First-principles data

According to LDA, a sheet of Al2SeS (+2% biaxial strain in its plane) has a ΔE vs. the undeformed cell of 7.137 meV/atom and an average in-plane stress (tensile positive) of 1.960 N/m. At the PBEsol level, C40 tungsten disilicide ((11-20) in-plane biaxial strain of -2%) shows a ΔE vs. the undeformed cell of 18.94 meV/atom and a mean biaxial stress (tension positive) of -11.78 GPa. According to PBE, monoclinic Cd1 Hg3 Se1 Te4 Zn1 (Cm, No. 8) ((010) in-plane biaxial strain of +0.8%) has a ΔE vs. the undeformed cell of 0.815 meV/atom and a mean biaxial stress (tension positive) of 0.520 GPa. At the MACE-MPA-0 (machine-learned potential) level, monoclinic Co1 Fe4 Ni4 Pt1 (Pm, No. 6) ((001) in-plane biaxial strain of +1.5%) shows a ΔE vs. the undeformed cell of 5.959 meV/atom and a mean biaxial stress (tension positive) of 5.115 GPa. According to PBE, orthorhombic Si₂N₂O (disilicon dinitride oxide) (Cmc2₁, No. 36) (-3.6% (010) biaxial strain, out-of-plane dimension fixed) has a ΔE vs. the undeformed cell of 33.91 meV/atom and a mean biaxial stress (tension positive) of -12.02 GPa. According to PBE, wurtzite zinc(II) selenide (P6₃mc, No. 186) ((0001) in-plane biaxial strain of +1.5%) has a ΔE vs. the undeformed cell of 4.187 meV/atom and a mean biaxial stress (tension positive) of 1.639 GPa. According to PET-MAD-S 1.6 (machine-learned potential), B1 silver(I) chloride ((001) in-plane biaxial strain of +0.5%) has a ΔE vs. the undeformed cell of 0.208 meV/atom and a mean biaxial stress (tension positive) of 0.301 GPa. According to PET-OMAD-S (machine-learned potential), orthorhombic Au1 I1 Te2 (Pmma, No. 51) ([010], [100] shear strain component = +4.5%) has a ΔE vs. the undeformed cell of 1.587 meV/atom and a shear stress τ of 0.342 GPa. According to MACE-MPA-0 (machine-learned potential), hexagonal SiO₂ (silicon dioxide) (P6₂22, No. 180) (+1.5% (10-10) biaxial strain, out-of-plane dimension fixed) has a ΔE vs. the undeformed cell of 6.186 meV/atom and a mean biaxial stress (tension positive) of 4.608 GPa. At the EAM (force field) level, tetragonal Fe1 Pt3 (P4/mmm, No. 123) (+1.5% (001) biaxial strain, out-of-plane dimension fixed) shows a ΔE vs. the undeformed cell of 11.32 meV/atom and a mean biaxial stress (tension positive) of 8.460 GPa. At the SevenNet-0 (machine-learned potential) level, monoclinic Bi3 N8 V3 (Pm, No. 6) (-2.4% axial strain in the [100] direction) shows a ΔE vs. the undeformed cell of 0.886 meV/atom and a uniaxial stress (tension positive) of -0.718 GPa. According to PET-OMat-S+D3(BJ) (machine-learned potential), rhombohedral Mo1 Se1 Te1 (R3m, No. 160) ([1-100], [11-20] shear strain component = +6.75%) has a ΔE vs. the undeformed cell of 16.90 meV/atom and a shear stress τ of 3.635 GPa.